Crystal & Space group & Case & Functional & Remark & Result & experimental value \\
\hline
Ta$_{2}$SiSe$_{2}$ & - & 2D slab & DFT (PBEsol) & - & work function 4.77 eV & - \\
HfCrN$_{2}$ & P$\bar{6}$m2 & - & DFT (PBEsol) & doubtful & DOS near E$_{F}$ (about ±0.2 eV) 0.412 states/eV per atom & - \\
Ti$_{3}$Te$_{4}$ & C2/m & biaxially strained by +1% in the (001) plane, cell otherwise fixed & DFT (PBE) & - & ⟨d$_{NN}$⟩ 2.769 Å; shortest center-to-vertex distance in the Ti coordination polyhedron 2.723 Å; distance from Ti to its farthest first-shell neighbor 3.445 Å & - \\
K$_{3}$Cl$_{2}$Br & P$\bar{3}$m1 & biaxially strained by +2% in the (0001) plane, cell otherwise fixed & SCAN & - & effective mass of electrons 0.39 m_0 & - \\
Rh$_{6}$AgNi & P$\bar{6}$m2 & - & DFT (PBEsol) & - & calculated density 11.94 g/cm^3; ⟨d$_{NN}$⟩ 2.653 Å; cell length a 5.378 Å; lattice parameter c 4.354 Å; mean Rh-site bond distance (CN = 12) 2.682 Å & - \\
ordered Zr$_{0.5}$Hf$_{0.5}$N & Pmmn & - & DFT (PBE) & - & calculated density 10.36 g/cm^3; ⟨d$_{NN}$⟩ 2.274 Å; cell length a 3.173 Å; b 5.470 Å; lattice parameter c 5.500 Å; mean Hf-site bond distance (CN = 6) 2.269 Å & - \\
ordered Hf$_{0.5}$Ti$_{0.5}$O$_{2}$ & Pmn2$_{1}$ & under biaxial strain of +0.75% in the (001) plane & DFT (PBEsol) & - & volume 18.6 Å³ per atom & - \\
WS$_{2}$ & P6$_{3}$/mmc & under biaxial strain of +3% in the (0001) plane & r2SCAN+D3(BJ)-ATM & - & lowest zone-centre optic mode frequency (negative when imaginary) 22.68 1/cm; average electronic part of the relative permittivity 11.18 & unstrained WS2 (3R, R3m): electronic permittivity 19 (in the basal plane, 298 K, derived from reflectance at 0.83 um) \\